r2SCAN meta-GGA predicts that cleavage along the (10$\bar{1}$0) plane of InP (P6$_{3}$mc) (B4 structure) (remark: this method missed its lab check; leaves out plastic flow and lattice trapping) has an ideally brittle (Griffith) mode I toughness, minimised over crack front orientation of 0.344 MPa m^0.5 and a mode I critical stress intensity factor from the Griffith criterion, maximized over crack-front directions of 0.349 MPa m^0.5.